DFT results

| compound | case | functional | remark | metastable (5+/6+) defect level above the top of the valence band [eV] |
|---|---|---|---|---|
| m-hafnium dioxide | complex of carbon substituting for oxygen and silicon substituting for hafnium | r2SCAN meta-GGA | C_O–Si_Hf(+6) has rearranged away from the named sites; C_O–Si_Hf(+6) may not be converged | 1.86 |